DFT results

According to vdW-DF, tetragonal Sr₄PBiO (space group I4mm) has a calculated widest band gap in the vicinity of the Fermi level of 1.242 eV and a calculated HOMO-LUMO energy gap ΔE_HL of 1.242 eV.

At the r2SCAN+D3(BJ) level, a Ta_{Hf} center (site 2 of 2) in hexagonal ZnHf₄GeC₂ (space group P6̄m2) (1 of 16 replaced) shows a ΔE_sub of 0.27 eV.

At the GGA-PBEsol level, tetragonal PbCs₂Cl₂Br₂ (space group I4/mmm) shows a m_h* (harmonic average over directions) of 0.349 m₀, a modulus of rigidity (Hill average) of 6.84 GPa, a modulus of elasticity (Hill average) of 18.11 GPa, an elastic tensor component C11 of 42.44 GPa and an elastic tensor component C12 of 5.38 GPa.

According to r²SCAN, a neutral v_{Si} center (site 6 of 7) in monoclinic TaSi₇C₈ (space group Cm) (32-atom cell, chemical potentials of the pure elements) has an energy of formation of 5.41 eV.